Computed values

compound, space group, system, lab value, functional, remark, result
YNb₃O₆, Cmc2₁, -, -, r²SCAN, -, volume 12.9 Å³ per atom
NaLiCaI₄, Pnma, -, -, "r2SCAN+U, at the ground state's structure", -, estimated depth of Ce³⁺'s 5d level below the conduction band 2.15 eV
Cu2Cd5InS8, Pm, -, -, r²SCAN, the magnetic order is undecided, magnetic moment 0.04 μB per atom
Hf₃₁RuO₆₄, Cm, -, -, r²SCAN, -, density 10.32 g/cm³; energy above competing phases 57 meV/atom; cohesive energy 7.68 eV/atom
Mg5Zn4O9, C2/m, -, -, r²SCAN, -, formation energy -2.34 eV per atom
BiSc₃(BO₃)₄, C2/c, -, -, r²SCAN, -, magnetic moment 0.00 μB per atom
Al₈O₇Cl₈, Pmm2, -, -, r2SCAN+rVV10, -, depth of the self-trapped hole's level 2.64 eV; hole self-trapping energy 1.24 eV
RbPt₃In₅Ga, Pmmn, -, -, r²SCAN, -, bulk modulus 33 GPa
Cs2SrF4, I4/mmm, -, -, revTPSS, -, volume 24.5 Å³ per atom
Sr₂Ru₃O₈, C2/m, (100) surface plane, -, "PET-MAD, on structures that it relaxed and DFT didn't", "on (100), nearest to O", "barrier to splitting gaseous H2 by a learned potential, which relaxed the structures 2.03 eV; transition-state energy for splitting H2 by a learned potential, which relaxed the structures 2.03 eV"
HfNb₃Mn₄Fe₂Si₂, Cm, -, -, r²SCAN, -, formation energy -0.36 eV per atom
Al₅Mo₇N₁₄, Cm, -, -, r²SCAN, -, magnetic moment 0.00 μB per atom
aluminium nitride (AlN), Fm-3m, (100) surface plane, "AlN (P63mc): ionisation energy 9.5 eV (air-exposed epitaxial film, unchanged after sputter and anneal, synchrotron ARUPS)", r²SCAN, -, ionization energy 4.86 eV
Sc₆HfZr₂N₆, P-31m, -, -, r2SCAN+rVV10, -, magnetic moment 0.00 μB per atom
La₂(CN₂)₃, C2/m, -, -, HSE06, -, calculated least direct gap 3.84 eV; calculated band gap with spin-orbit coupling 3.81 eV
MgAlIO₆, P4₂nm, -, -, r²SCAN, -, formation energy -1.77 eV per atom
Ba₂NbSi₂, Ibam, (110) surface plane, -, r2SCAN+rVV10, -, surface energy 0.64 J/m²
Na₂₆ScNb₇O₃₂, P1, -, -, r²SCAN, -, bulk modulus 74 GPa
Ta₆Ir₇Ge₂As₅, P1, Heᵢ, -, r²SCAN, in a cell of 20 atoms, binding energy of one added He atom -0.68 eV; volume that one added He atom takes up 2.5 Å³
BeV₂O₆, I4₁/acd, -, -, PBEsol, -, formation energy -2.44 eV per atom
ZrSn3O8, P2/m, -, -, r²SCAN, -, magnetic moment 0.00 μB per atom
Zr₄Ni₄Sn₃Sb, P-43m, -, -, r2SCAN+rVV10, -, volume 18.8 Å³ per atom
Y₃AlN, Pm-3m, (211) surface plane, -, r²SCAN, -, surface energy 1.49 J/m²
NaLiHgZnGa₂S₆, C2, -, -, HSE06, -, calculated band gap 2.67 eV
CaCuGa, Pnma, -, -, r²SCAN, -, density 4.97 g/cm³; energy above competing phases 0 meV/atom; cohesive energy 3.32 eV/atom; states at Fermi level 0.41 per eV per atom
CsPrTeBr₂, Pnma, -, -, HSE06, 4f levels left out, calculated band gap 2.69 eV
YAlBr6, P-1, -, -, "r2SCAN+U ΔSCF, scaled to measurement", -, energy of Ce³⁺'s lowest 4f-5d absorption 3.42 eV; energy of Ce³⁺'s 5d-4f emission 2.81 eV
sodalite-type C4A3, -, -, -, r²SCAN, -, electron effective mass 0.48 electron masses
TiTa₂C₂, C2/c, -, -, r²SCAN, -, bulk modulus 233 GPa
In₃Al₃SiS₈, P222, -, -, r2SCAN+rVV10, -, calculated least direct gap 0.97 eV
TiTaS₄, C2/c, -, -, rev-vdW-DF2, -, magnetic moment 0.00 μB per atom
1T-tantalum(IV) selenide, -, -, -, r²SCAN, -, formation energy -0.91 eV per atom